Relaxed structures from a DFT study of these cases:
- a 2-atom Mg cluster on bare GaN(10-10)
- a single Mg adatom on bare GaN(10-10)
- a 3-atom Mg cluster on bare GaN(10-10)
- a 4-atom Mg cluster on bare GaN(10-10)

They can include metastable forms and reference structures, such as a clean host or a free molecule. Learned potentials proposed many of the starting structures, and made any amorphous part.

A slab (Ga48Mg3N48, net moment 2 μB), relaxed in r2SCAN+rVV10 with the first 48 atoms held:
99
Lattice="10.8451 0 0 -4.9375 9.0948 0 0 0 27.6" pbc="T T F"
N 8.517 0.959 2
N 0.464 2.475 2
N 3.256 3.991 2
N 6.048 5.507 2
N -2.005 7.022 2
N 0.787 8.538 2
Ga 1.319 0.9 2.248
Ga 4.111 2.416 2.248
Ga 6.903 3.932 2.248
Ga -1.15 5.448 2.248
Ga 1.642 6.964 2.248
Ga 4.434 8.479 2.248
Ga 6.825 0.746 2.797
Ga -1.228 2.262 2.797
Ga 1.564 3.778 2.797
Ga 4.356 5.293 2.797
Ga -3.697 6.809 2.797
Ga -0.904 8.325 2.797
N 3.105 0.939 2.882
N 5.898 2.455 2.882
N -2.156 3.97 2.882
N 0.637 5.486 2.882
N 3.429 7.002 2.882
N -4.624 8.518 2.882
N 7.118 0.207 4.729
N -0.935 1.723 4.729
N 1.857 3.238 4.729
N 4.649 4.754 4.729
N -3.404 6.27 4.729
N -0.612 7.786 4.729
Ga -0.011 0.02 4.779
Ga 2.781 1.536 4.779
Ga 5.573 3.052 4.779
Ga -2.48 4.567 4.779
Ga 0.312 6.083 4.779
Ga 3.105 7.599 4.779
N 1.699 0.199 5.649
Ga 8.215 1.514 5.622
N 4.491 1.715 5.649
Ga 0.162 3.03 5.622
N 7.284 3.231 5.649
Ga 2.955 4.546 5.622
N -0.77 4.747 5.649
Ga 5.747 6.062 5.622
N 2.023 6.263 5.649
Ga -2.306 7.578 5.622
N 4.815 7.778 5.649
Ga 0.486 9.093 5.622
Ga 1.394 0.77 7.521
N 8.536 0.957 7.465
Ga 4.157 2.272 7.474
N 0.453 2.484 7.493
Ga 7.002 3.82 7.47
N 3.252 3.994 7.474
Ga -1.077 5.3 7.535
N 6.045 5.513 7.472
Ga 1.709 6.816 7.502
N -2.014 7.021 7.498
Ga 4.522 8.342 7.497
N 0.786 8.53 7.477
N 5.909 2.439 8.262
Ga 6.854 0.745 8.351
N 3.103 0.973 8.442
Ga 9.576 2.288 8.402
Ga 1.558 3.814 8.379
N 8.649 4.001 8.449
Ga 4.337 5.328 8.371
N 0.625 5.524 8.44
Ga 7.115 6.821 8.398
N 3.413 7.035 8.395
Ga -0.918 8.351 8.358
N 6.205 8.542 8.416
Ga 5.646 3.019 10.021
N 7.135 0.22 10.225
N 1.859 3.227 10.248
N 4.678 4.716 10.174
Ga -0.005 0.023 10.293
N 9.867 1.719 10.262
N 7.422 6.259 10.282
Ga 3.106 7.575 10.253
N -0.593 7.792 10.289
Ga 2.791 1.537 10.369
Ga 8.336 4.532 10.396
Ga 0.343 6.052 10.364
Ga 5.373 0.185 10.863
Ga 0.067 3.167 10.87
Ga -2.402 7.724 10.883
N 1.686 0.218 11.164
N 4.554 1.828 11.176
N 7.141 3.244 11.212
Ga 2.981 4.514 11.156
N -0.783 4.753 11.164
Ga 5.693 6.089 11.207
N 2.06 6.264 11.199
N 4.799 7.789 11.176
Ga 8.154 1.592 11.365
Mg 5.35 3.476 12.445
Mg 4.223 8.765 12.886
Mg 2.774 6.152 13.129

A slab (Ga48Mg3N48), relaxed in r2SCAN+rVV10 with the first 48 atoms held:
99
Lattice="10.8451 0 0 -4.9375 9.0948 0 0 0 27.6" pbc="T T F"
N 8.517 0.959 2
N 0.464 2.475 2
N 3.256 3.991 2
N 6.048 5.507 2
N -2.005 7.022 2
N 0.787 8.538 2
Ga 1.319 0.9 2.248
Ga 4.111 2.416 2.248
Ga 6.903 3.932 2.248
Ga -1.15 5.448 2.248
Ga 1.642 6.964 2.248
Ga 4.434 8.479 2.248
Ga 6.825 0.746 2.797
Ga -1.228 2.262 2.797
Ga 1.564 3.778 2.797
Ga 4.356 5.293 2.797
Ga -3.697 6.809 2.797
Ga -0.904 8.325 2.797
N 3.105 0.939 2.882
N 5.898 2.455 2.882
N -2.156 3.97 2.882
N 0.637 5.486 2.882
N 3.429 7.002 2.882
N -4.624 8.518 2.882
N 7.118 0.207 4.729
N -0.935 1.723 4.729
N 1.857 3.238 4.729
N 4.649 4.754 4.729
N -3.404 6.27 4.729
N -0.612 7.786 4.729
Ga -0.011 0.02 4.779
Ga 2.781 1.536 4.779
Ga 5.573 3.052 4.779
Ga -2.48 4.567 4.779
Ga 0.312 6.083 4.779
Ga 3.105 7.599 4.779
N 1.699 0.199 5.649
Ga 8.215 1.514 5.622
N 4.491 1.715 5.649
Ga 0.162 3.03 5.622
N 7.284 3.231 5.649
Ga 2.955 4.546 5.622
N -0.77 4.747 5.649
Ga 5.747 6.062 5.622
N 2.023 6.263 5.649
Ga -2.306 7.578 5.622
N 4.815 7.778 5.649
Ga 0.486 9.093 5.622
Ga 1.389 0.755 7.504
N 8.509 0.956 7.482
Ga 4.186 2.277 7.488
N 0.467 2.479 7.486
Ga 6.986 3.794 7.504
N 3.257 3.989 7.472
Ga -1.074 5.309 7.512
N 6.043 5.506 7.486
Ga 1.716 6.828 7.497
N -1.998 7.027 7.482
Ga 4.509 8.34 7.512
N 0.789 8.535 7.467
Ga 9.597 2.287 8.349
Ga -3.708 6.84 8.349
Ga 6.792 0.752 8.385
N 3.098 0.962 8.378
N 5.882 2.474 8.378
Ga 1.563 3.815 8.366
N -2.169 3.998 8.42
Ga 4.325 5.315 8.366
N 0.633 5.517 8.41
N 3.404 7.022 8.41
Ga -0.892 8.356 8.385
N 6.205 8.544 8.42
N 7.102 0.185 10.237
Ga 2.799 1.49 10.243
Ga 5.603 3.012 10.243
N 1.88 3.226 10.234
N 4.647 4.728 10.234
N -0.585 7.788 10.237
N 9.919 1.701 10.26
Ga 0.317 6.066 10.296
N -3.391 6.251 10.26
Ga 3.116 7.586 10.296
Ga 8.38 4.538 10.357
Ga -4.932 9.087 10.357
Ga 8.116 1.64 10.864
Ga 0.095 3.177 10.862
Ga 5.66 6.198 10.862
Ga -2.357 7.729 10.864
N 1.716 0.218 11.146
N 4.494 1.711 11.114
N 7.258 3.227 11.146
Ga 2.926 4.598 11.159
N -0.756 4.758 11.153
N 2.021 6.266 11.228
N 4.798 7.774 11.153
Ga 5.411 0.022 11.37
Mg 4.007 2.603 12.799
Mg 1.469 7.283 12.967
Mg 2.652 5.097 14.32

A slab (Ga48Mg3N48), relaxed in rev-vdW-DF2 with the first 48 atoms held:
99
Lattice="10.8451 0 0 -4.9375 9.0948 0 0 0 27.6" pbc="T T F"
N 8.517 0.959 2
N 0.464 2.475 2
N 3.256 3.991 2
N 6.048 5.507 2
N -2.005 7.022 2
N 0.787 8.538 2
Ga 1.319 0.9 2.248
Ga 4.111 2.416 2.248
Ga 6.903 3.932 2.248
Ga -1.15 5.448 2.248
Ga 1.642 6.964 2.248
Ga 4.434 8.479 2.248
Ga 6.825 0.746 2.797
Ga -1.228 2.262 2.797
Ga 1.564 3.778 2.797
Ga 4.356 5.293 2.797
Ga -3.697 6.809 2.797
Ga -0.904 8.325 2.797
N 3.105 0.939 2.882
N 5.898 2.455 2.882
N -2.156 3.97 2.882
N 0.637 5.486 2.882
N 3.429 7.002 2.882
N -4.624 8.518 2.882
N 7.118 0.207 4.729
N -0.935 1.723 4.729
N 1.857 3.238 4.729
N 4.649 4.754 4.729
N -3.404 6.27 4.729
N -0.612 7.786 4.729
Ga -0.011 0.02 4.779
Ga 2.781 1.536 4.779
Ga 5.573 3.052 4.779
Ga -2.48 4.567 4.779
Ga 0.312 6.083 4.779
Ga 3.105 7.599 4.779
N 1.699 0.199 5.649
Ga 8.215 1.514 5.622
N 4.491 1.715 5.649
Ga 0.162 3.03 5.622
N 7.284 3.231 5.649
Ga 2.955 4.546 5.622
N -0.77 4.747 5.649
Ga 5.747 6.062 5.622
N 2.023 6.263 5.649
Ga -2.306 7.578 5.622
N 4.815 7.778 5.649
Ga 0.486 9.093 5.622
Ga 1.399 0.771 7.538
N 8.521 0.96 7.495
Ga 4.165 2.262 7.501
N 0.46 2.489 7.521
Ga 7 3.807 7.501
N 3.249 3.985 7.487
Ga -1.078 5.293 7.547
N 6.044 5.512 7.489
Ga 1.71 6.821 7.518
N -1.997 7.029 7.504
Ga 4.511 8.344 7.52
N 0.791 8.538 7.493
N 5.904 2.448 8.328
Ga 6.833 0.738 8.437
Ga 9.583 2.285 8.432
Ga 4.321 5.311 8.391
N 0.633 5.504 8.448
Ga -3.702 6.825 8.389
Ga -0.898 8.367 8.422
N 3.092 0.981 8.482
Ga 1.582 3.796 8.461
N 8.649 4.002 8.504
N 3.409 7.033 8.45
N 6.203 8.537 8.456
Ga 5.622 2.982 10.123
N 4.66 4.712 10.222
Ga 0.018 0.034 10.339
N 7.119 0.224 10.311
N 9.878 1.729 10.322
Ga 0.326 6.027 10.332
N 7.448 6.252 10.323
Ga 3.076 7.576 10.328
N -0.589 7.775 10.289
Ga 2.813 1.541 10.432
N 1.905 3.265 10.369
Ga 8.34 4.507 10.474
Ga 5.662 6.141 10.949
Ga 0.105 3.172 10.976
Ga -2.365 7.731 10.952
N 4.554 1.77 11.225
Ga 5.4 0.052 11.32
N 1.686 0.217 11.253
N 7.114 3.255 11.347
N -0.781 4.764 11.269
N 2.028 6.244 11.276
N 4.816 7.772 11.268
Ga 8.136 1.594 11.358
Ga 3.029 4.572 11.462
Mg 5.147 3.177 12.627
Mg 1.281 7.17 12.916
Mg 4.315 8.846 12.928

A slab (Ga48Mg3N48), relaxed in PBEsol with the first 48 atoms held:
99
Lattice="10.8451 0 0 -4.9375 9.0948 0 0 0 27.6" pbc="T T F"
N 8.517 0.959 2
N 0.464 2.475 2
N 3.256 3.991 2
N 6.048 5.507 2
N -2.005 7.022 2
N 0.787 8.538 2
Ga 1.319 0.9 2.248
Ga 4.111 2.416 2.248
Ga 6.903 3.932 2.248
Ga -1.15 5.448 2.248
Ga 1.642 6.964 2.248
Ga 4.434 8.479 2.248
Ga 6.825 0.746 2.797
Ga -1.228 2.262 2.797
Ga 1.564 3.778 2.797
Ga 4.356 5.293 2.797
Ga -3.697 6.809 2.797
Ga -0.904 8.325 2.797
N 3.105 0.939 2.882
N 5.898 2.455 2.882
N -2.156 3.97 2.882
N 0.637 5.486 2.882
N 3.429 7.002 2.882
N -4.624 8.518 2.882
N 7.118 0.207 4.729
N -0.935 1.723 4.729
N 1.857 3.238 4.729
N 4.649 4.754 4.729
N -3.404 6.27 4.729
N -0.612 7.786 4.729
Ga -0.011 0.02 4.779
Ga 2.781 1.536 4.779
Ga 5.573 3.052 4.779
Ga -2.48 4.567 4.779
Ga 0.312 6.083 4.779
Ga 3.105 7.599 4.779
N 1.699 0.199 5.649
Ga 8.215 1.514 5.622
N 4.491 1.715 5.649
Ga 0.162 3.03 5.622
N 7.284 3.231 5.649
Ga 2.955 4.546 5.622
N -0.77 4.747 5.649
Ga 5.747 6.062 5.622
N 2.023 6.263 5.649
Ga -2.306 7.578 5.622
N 4.815 7.778 5.649
Ga 0.486 9.093 5.622
Ga 1.39 0.755 7.508
N 8.51 0.956 7.485
Ga 4.186 2.277 7.493
N 0.467 2.479 7.489
Ga 6.986 3.793 7.508
N 3.257 3.99 7.476
Ga -1.074 5.308 7.516
N 6.043 5.506 7.489
Ga 1.716 6.827 7.501
N -1.999 7.027 7.486
Ga 4.51 8.339 7.516
N 0.789 8.535 7.471
Ga 6.793 0.753 8.392
N 3.098 0.963 8.389
Ga 9.598 2.287 8.358
N 5.881 2.474 8.389
Ga 1.563 3.814 8.374
N -2.169 3.999 8.429
Ga 4.326 5.314 8.374
N 0.633 5.518 8.419
Ga -3.707 6.839 8.358
N 3.405 7.022 8.419
Ga -0.893 8.355 8.392
N 6.205 8.545 8.429
N 7.1 0.184 10.249
N 1.882 3.226 10.245
N 4.646 4.727 10.246
N -0.583 7.788 10.249
Ga 2.799 1.49 10.259
N 9.919 1.7 10.271
Ga 5.603 3.012 10.259
Ga 0.317 6.065 10.307
N -3.39 6.25 10.271
Ga 3.117 7.585 10.308
Ga 8.38 4.537 10.367
Ga -4.931 9.086 10.367
Ga 8.114 1.645 10.87
Ga 0.093 3.182 10.868
Ga 5.657 6.203 10.868
Ga -2.36 7.734 10.87
N 4.495 1.709 11.139
N 1.714 0.222 11.169
N 7.257 3.231 11.169
Ga 2.924 4.602 11.173
N -0.759 4.763 11.176
N 2.02 6.268 11.242
N 4.796 7.778 11.176
Ga 5.412 0.019 11.371
Mg 3.988 2.64 12.811
Mg 1.464 7.292 12.978
Mg 2.642 5.128 14.366

A slab (Ga48Mg3N48), relaxed in rev-vdW-DF2 with the first 48 atoms held:
99
Lattice="10.8451 0 0 -4.9375 9.0948 0 0 0 27.6" pbc="T T F"
N 8.517 0.959 2
N 0.464 2.475 2
N 3.256 3.991 2
N 6.048 5.507 2
N -2.005 7.022 2
N 0.787 8.538 2
Ga 1.319 0.9 2.248
Ga 4.111 2.416 2.248
Ga 6.903 3.932 2.248
Ga -1.15 5.448 2.248
Ga 1.642 6.964 2.248
Ga 4.434 8.479 2.248
Ga 6.825 0.746 2.797
Ga -1.228 2.262 2.797
Ga 1.564 3.778 2.797
Ga 4.356 5.293 2.797
Ga -3.697 6.809 2.797
Ga -0.904 8.325 2.797
N 3.105 0.939 2.882
N 5.898 2.455 2.882
N -2.156 3.97 2.882
N 0.637 5.486 2.882
N 3.429 7.002 2.882
N -4.624 8.518 2.882
N 7.118 0.207 4.729
N -0.935 1.723 4.729
N 1.857 3.238 4.729
N 4.649 4.754 4.729
N -3.404 6.27 4.729
N -0.612 7.786 4.729
Ga -0.011 0.02 4.779
Ga 2.781 1.536 4.779
Ga 5.573 3.052 4.779
Ga -2.48 4.567 4.779
Ga 0.312 6.083 4.779
Ga 3.105 7.599 4.779
N 1.699 0.199 5.649
Ga 8.215 1.514 5.622
N 4.491 1.715 5.649
Ga 0.162 3.03 5.622
N 7.284 3.231 5.649
Ga 2.955 4.546 5.622
N -0.77 4.747 5.649
Ga 5.747 6.062 5.622
N 2.023 6.263 5.649
Ga -2.306 7.578 5.622
N 4.815 7.778 5.649
Ga 0.486 9.093 5.622
Ga 1.391 0.752 7.528
N 8.509 0.957 7.5
Ga 4.189 2.273 7.511
N 0.466 2.479 7.503
Ga 6.988 3.79 7.528
N 3.256 3.99 7.49
Ga -1.073 5.305 7.535
N 6.043 5.507 7.503
Ga 1.718 6.824 7.519
N -1.999 7.028 7.501
Ga 4.513 8.337 7.535
N 0.788 8.536 7.486
Ga 6.796 0.749 8.426
N 3.098 0.963 8.428
Ga 9.6 2.283 8.391
N 5.881 2.474 8.428
Ga 1.566 3.809 8.407
Ga 4.33 5.309 8.408
Ga -3.705 6.835 8.391
Ga -0.891 8.351 8.426
N -2.17 3.999 8.469
N 0.632 5.517 8.454
N 3.405 7.022 8.454
N 6.205 8.545 8.469
N 7.097 0.183 10.296
Ga 2.804 1.487 10.313
N 9.919 1.701 10.316
Ga 5.602 3.006 10.312
N 1.883 3.227 10.292
N 4.645 4.726 10.292
N -3.391 6.25 10.316
N -0.581 7.79 10.296
Ga 8.382 4.535 10.424
Ga 0.321 6.062 10.355
Ga 3.118 7.58 10.355
Ga -4.93 9.083 10.424
Ga 8.117 1.636 10.955
Ga 0.099 3.174 10.953
Ga 5.661 6.194 10.953
Ga -2.355 7.726 10.955
N 1.714 0.225 11.247
N 4.493 1.711 11.222
N 7.254 3.233 11.247
Ga 2.928 4.595 11.25
N -0.758 4.766 11.254
N 2.019 6.27 11.31
N 4.792 7.779 11.255
Ga 5.415 0.013 11.447
Mg 3.988 2.644 12.904
Mg 1.476 7.273 13.05
Mg 2.65 5.122 14.557

A slab (Ga48Mg4N48), relaxed in r2SCAN+rVV10 with the first 48 atoms held:
100
Lattice="10.8451 0 0 -4.9375 9.0948 0 0 0 27.6" pbc="T T F"
N 8.517 0.959 2
N 0.464 2.475 2
N 3.256 3.991 2
N 6.048 5.507 2
N -2.005 7.022 2
N 0.787 8.538 2
Ga 1.319 0.9 2.248
Ga 4.111 2.416 2.248
Ga 6.903 3.932 2.248
Ga -1.15 5.448 2.248
Ga 1.642 6.964 2.248
Ga 4.434 8.479 2.248
Ga 6.825 0.746 2.797
Ga -1.228 2.262 2.797
Ga 1.564 3.778 2.797
Ga 4.356 5.293 2.797
Ga -3.697 6.809 2.797
Ga -0.904 8.325 2.797
N 3.105 0.939 2.882
N 5.898 2.455 2.882
N -2.156 3.97 2.882
N 0.637 5.486 2.882
N 3.429 7.002 2.882
N -4.624 8.518 2.882
N 7.118 0.207 4.729
N -0.935 1.723 4.729
N 1.857 3.238 4.729
N 4.649 4.754 4.729
N -3.404 6.27 4.729
N -0.612 7.786 4.729
Ga -0.011 0.02 4.779
Ga 2.781 1.536 4.779
Ga 5.573 3.052 4.779
Ga -2.48 4.567 4.779
Ga 0.312 6.083 4.779
Ga 3.105 7.599 4.779
N 1.699 0.199 5.649
Ga 8.215 1.514 5.622
N 4.491 1.715 5.649
Ga 0.162 3.03 5.622
N 7.284 3.231 5.649
Ga 2.955 4.546 5.622
N -0.77 4.747 5.649
Ga 5.747 6.062 5.622
N 2.023 6.263 5.649
Ga -2.306 7.578 5.622
N 4.815 7.778 5.649
Ga 0.486 9.093 5.622
Ga 1.388 0.775 7.495
N 8.514 0.966 7.486
Ga 4.183 2.28 7.491
N 0.459 2.482 7.487
Ga 6.984 3.788 7.506
N 3.242 3.983 7.473
Ga -1.072 5.3 7.508
N 6.038 5.502 7.478
Ga 1.717 6.829 7.492
N -1.996 7.026 7.478
Ga 4.501 8.351 7.495
N 0.801 8.545 7.471
Ga -3.701 6.817 8.332
Ga 6.811 0.772 8.409
N 3.091 0.958 8.399
Ga 9.595 2.3 8.398
N 5.874 2.472 8.384
Ga 1.551 3.804 8.411
N -2.176 4.006 8.414
Ga 4.319 5.296 8.367
N 0.635 5.517 8.389
N 3.419 7.025 8.402
Ga -0.886 8.357 8.364
N -4.632 8.53 8.406
Ga -0.009 0.016 10.248
N 7.102 0.193 10.249
Ga 2.819 1.541 10.245
N 9.912 1.712 10.249
N 4.644 4.727 10.216
N -0.584 7.775 10.215
Ga 5.621 3.012 10.256
N 1.878 3.242 10.256
Ga 0.325 6.021 10.265
N -3.391 6.245 10.251
Ga 3.081 7.571 10.25
Ga 8.4 4.498 10.354
Ga 5.672 6.149 10.846
Ga -2.338 7.688 10.843
Ga 8.155 1.592 11.142
Ga 0.125 3.12 11.117
N 7.261 3.223 11.142
N -0.752 4.755 11.137
N 1.71 0.19 11.171
N 4.499 1.713 11.165
N 2.024 6.256 11.183
N 4.818 7.765 11.176
Ga 5.4 0.026 11.274
Ga 2.95 4.577 11.293
Mg 4.032 2.721 12.84
Mg 1.431 7.227 12.844
Mg 1.193 1.158 12.911
Mg 4.285 8.775 12.898

A slab (Ga48Mg4N48), relaxed in r2SCAN+rVV10 with the first 48 atoms held:
100
Lattice="10.8451 0 0 -4.9375 9.0948 0 0 0 27.6" pbc="T T F"
N 8.517 0.959 2
N 0.464 2.475 2
N 3.256 3.991 2
N 6.048 5.507 2
N -2.005 7.022 2
N 0.787 8.538 2
Ga 1.319 0.9 2.248
Ga 4.111 2.416 2.248
Ga 6.903 3.932 2.248
Ga -1.15 5.448 2.248
Ga 1.642 6.964 2.248
Ga 4.434 8.479 2.248
Ga 6.825 0.746 2.797
Ga -1.228 2.262 2.797
Ga 1.564 3.778 2.797
Ga 4.356 5.293 2.797
Ga -3.697 6.809 2.797
Ga -0.904 8.325 2.797
N 3.105 0.939 2.882
N 5.898 2.455 2.882
N -2.156 3.97 2.882
N 0.637 5.486 2.882
N 3.429 7.002 2.882
N -4.624 8.518 2.882
N 7.118 0.207 4.729
N -0.935 1.723 4.729
N 1.857 3.238 4.729
N 4.649 4.754 4.729
N -3.404 6.27 4.729
N -0.612 7.786 4.729
Ga -0.011 0.02 4.779
Ga 2.781 1.536 4.779
Ga 5.573 3.052 4.779
Ga -2.48 4.567 4.779
Ga 0.312 6.083 4.779
Ga 3.105 7.599 4.779
N 1.699 0.199 5.649
Ga 8.215 1.514 5.622
N 4.491 1.715 5.649
Ga 0.162 3.03 5.622
N 7.284 3.231 5.649
Ga 2.955 4.546 5.622
N -0.77 4.747 5.649
Ga 5.747 6.062 5.622
N 2.023 6.263 5.649
Ga -2.306 7.578 5.622
N 4.815 7.778 5.649
Ga 0.486 9.093 5.622
Ga 1.385 0.772 7.495
N 8.531 0.966 7.472
Ga 4.182 2.29 7.495
N 0.459 2.48 7.486
Ga 6.976 3.796 7.493
N 3.253 3.998 7.486
Ga -1.071 5.302 7.507
N 6.036 5.499 7.472
Ga 1.721 6.818 7.507
N -2.015 7.017 7.477
Ga 4.509 8.345 7.492
N 0.797 8.543 7.477
Ga -0.909 8.333 8.329
Ga 6.844 0.778 8.366
N 3.098 0.951 8.403
Ga 9.599 2.287 8.41
N 5.883 2.474 8.399
Ga 1.542 3.816 8.384
N 8.665 3.989 8.391
Ga 4.346 5.323 8.407
N 0.617 5.522 8.412
Ga 7.111 6.811 8.367
N 3.427 7.032 8.39
N -4.633 8.54 8.4
N 7.145 0.198 10.215
Ga 2.785 1.527 10.247
Ga 5.612 3.055 10.247
N 1.864 3.226 10.242
N 7.434 6.243 10.216
N -0.598 7.761 10.248
Ga 5.872 9.086 10.248
N 9.896 1.709 10.256
Ga -2.441 4.527 10.269
N 4.67 4.758 10.254
Ga 3.117 7.546 10.266
Ga 0.346 6.02 10.351
Ga 5.392 0.11 10.839
Ga -2.382 7.664 10.84
Ga 0.101 3.116 11.092
Ga 2.916 4.647 11.072
N -0.787 4.739 11.141
N 2.04 6.273 11.139
N 1.703 0.187 11.169
N 4.499 1.704 11.167
N 7.285 3.229 11.175
N 4.814 7.776 11.172
Ga 8.188 1.538 11.311
Ga 5.743 6.1 11.309
Mg 1.196 1.125 12.936
Mg 3.996 2.619 12.943
Mg 6.751 4.219 12.855
Mg 4.26 8.751 12.854

A slab (Ga48Mg4N48), relaxed in r2SCAN+rVV10 with the first 48 atoms held:
100
Lattice="10.8451 0 0 -4.9375 9.0948 0 0 0 27.6" pbc="T T F"
N 8.517 0.959 2
N 0.464 2.475 2
N 3.256 3.991 2
N 6.048 5.507 2
N -2.005 7.022 2
N 0.787 8.538 2
Ga 1.319 0.9 2.248
Ga 4.111 2.416 2.248
Ga 6.903 3.932 2.248
Ga -1.15 5.448 2.248
Ga 1.642 6.964 2.248
Ga 4.434 8.479 2.248
Ga 6.825 0.746 2.797
Ga -1.228 2.262 2.797
Ga 1.564 3.778 2.797
Ga 4.356 5.293 2.797
Ga -3.697 6.809 2.797
Ga -0.904 8.325 2.797
N 3.105 0.939 2.882
N 5.898 2.455 2.882
N -2.156 3.97 2.882
N 0.637 5.486 2.882
N 3.429 7.002 2.882
N -4.624 8.518 2.882
N 7.118 0.207 4.729
N -0.935 1.723 4.729
N 1.857 3.238 4.729
N 4.649 4.754 4.729
N -3.404 6.27 4.729
N -0.612 7.786 4.729
Ga -0.011 0.02 4.779
Ga 2.781 1.536 4.779
Ga 5.573 3.052 4.779
Ga -2.48 4.567 4.779
Ga 0.312 6.083 4.779
Ga 3.105 7.599 4.779
N 1.699 0.199 5.649
Ga 8.215 1.514 5.622
N 4.491 1.715 5.649
Ga 0.162 3.03 5.622
N 7.284 3.231 5.649
Ga 2.955 4.546 5.622
N -0.77 4.747 5.649
Ga 5.747 6.062 5.622
N 2.023 6.263 5.649
Ga -2.306 7.578 5.622
N 4.815 7.778 5.649
Ga 0.486 9.093 5.622
Ga 1.392 0.764 7.493
N 8.515 0.966 7.487
Ga 4.189 2.271 7.507
N 0.451 2.467 7.473
Ga 6.983 3.787 7.508
N 3.246 3.985 7.477
Ga -1.076 5.313 7.493
N 6.059 5.511 7.477
Ga 1.709 6.835 7.495
N -1.991 7.029 7.472
Ga 4.506 8.353 7.494
N 0.782 8.543 7.486
Ga 4.352 5.301 8.328
Ga 6.803 0.785 8.379
N 3.081 0.958 8.392
Ga -1.238 2.293 8.409
N 5.878 2.49 8.411
Ga 1.527 3.779 8.368
N -2.157 4.002 8.394
N 0.628 5.508 8.4
Ga -3.677 6.841 8.368
N 3.422 7.014 8.402
Ga -0.925 8.35 8.41
N 6.207 8.537 8.399
Ga 0.028 0.023 10.247
N 7.125 0.192 10.24
N 1.848 3.212 10.217
N 4.662 4.729 10.247
Ga 0.289 6.054 10.248
N -3.377 6.262 10.215
Ga 3.111 7.589 10.245
Ga 2.816 1.496 10.271
N -0.915 1.726 10.256
Ga 5.606 2.991 10.349
Ga 8.38 4.518 10.274
N -0.626 7.771 10.256
Ga 2.878 4.633 10.839
Ga 5.716 6.173 10.838
Ga 5.359 0.087 11.07
Ga 8.173 1.618 11.058
N 4.473 1.708 11.139
N 7.299 3.241 11.138
N 1.7 0.198 11.175
N -0.768 4.747 11.179
N 2.029 6.252 11.167
N 4.823 7.767 11.166
Ga 0.159 3.069 11.322
Ga -2.338 7.599 11.326
Mg 1.155 1.177 12.858
Mg -1.277 5.749 12.865
Mg 1.536 7.17 12.947
Mg 4.328 8.668 12.952

A slab (Ga48Mg4N48), relaxed in r2SCAN+rVV10 with the first 48 atoms held:
100
Lattice="10.8451 0 0 -4.9375 9.0948 0 0 0 27.6" pbc="T T F"
N 8.517 0.959 2
N 0.464 2.475 2
N 3.256 3.991 2
N 6.048 5.507 2
N -2.005 7.022 2
N 0.787 8.538 2
Ga 1.319 0.9 2.248
Ga 4.111 2.416 2.248
Ga 6.903 3.932 2.248
Ga -1.15 5.448 2.248
Ga 1.642 6.964 2.248
Ga 4.434 8.479 2.248
Ga 6.825 0.746 2.797
Ga -1.228 2.262 2.797
Ga 1.564 3.778 2.797
Ga 4.356 5.293 2.797
Ga -3.697 6.809 2.797
Ga -0.904 8.325 2.797
N 3.105 0.939 2.882
N 5.898 2.455 2.882
N -2.156 3.97 2.882
N 0.637 5.486 2.882
N 3.429 7.002 2.882
N -4.624 8.518 2.882
N 7.118 0.207 4.729
N -0.935 1.723 4.729
N 1.857 3.238 4.729
N 4.649 4.754 4.729
N -3.404 6.27 4.729
N -0.612 7.786 4.729
Ga -0.011 0.02 4.779
Ga 2.781 1.536 4.779
Ga 5.573 3.052 4.779
Ga -2.48 4.567 4.779
Ga 0.312 6.083 4.779
Ga 3.105 7.599 4.779
N 1.699 0.199 5.649
Ga 8.215 1.514 5.622
N 4.491 1.715 5.649
Ga 0.162 3.03 5.622
N 7.284 3.231 5.649
Ga 2.955 4.546 5.622
N -0.77 4.747 5.649
Ga 5.747 6.062 5.622
N 2.023 6.263 5.649
Ga -2.306 7.578 5.622
N 4.815 7.778 5.649
Ga 0.486 9.093 5.622
Ga 1.387 0.753 7.522
N 8.525 0.963 7.478
Ga 4.172 2.286 7.496
N 0.48 2.485 7.488
Ga 6.979 3.81 7.496
N 3.257 3.993 7.468
Ga -1.064 5.311 7.522
N 6.046 5.507 7.468
Ga 1.704 6.809 7.489
N -2.022 7.015 7.488
Ga 4.531 8.343 7.489
N 0.78 8.533 7.478
Ga 6.806 0.781 8.311
Ga -1.222 2.289 8.349
N 3.421 7.016 8.319
Ga -0.931 8.335 8.349
N 3.101 0.962 8.415
N 5.884 2.479 8.401
Ga 1.583 3.827 8.402
N 8.673 3.987 8.415
Ga 4.352 5.302 8.403
N 0.631 5.525 8.443
Ga 7.097 6.82 8.402
N 6.191 8.544 8.443
Ga 3.147 7.522 10.138
N 7.131 0.181 10.203
Ga 5.551 3.092 10.245
N 4.641 4.768 10.211
Ga 2.74 1.521 10.295
N -0.914 1.691 10.26
N 1.881 3.254 10.263
Ga -2.445 4.594 10.295
N 7.415 6.259 10.263
N -0.597 7.751 10.26
Ga 0.398 6.051 10.393
Ga 5.877 9.026 10.393
Ga 5.36 0.112 10.839
Ga 8.154 1.629 10.839
Ga 0.108 3.179 10.88
Ga -2.402 7.705 10.88
N 1.693 0.202 11.162
N 4.495 1.705 11.172
N 7.29 3.223 11.172
N -0.768 4.753 11.162
N 2.092 6.344 11.213
N 4.709 7.764 11.213
Ga 2.997 4.578 11.382
Ga 5.696 6.044 11.382
Mg 3.36 7.124 12.758
Mg 4.098 2.603 12.974
Mg 6.753 4.045 12.974
Mg 4.438 5.143 14.376
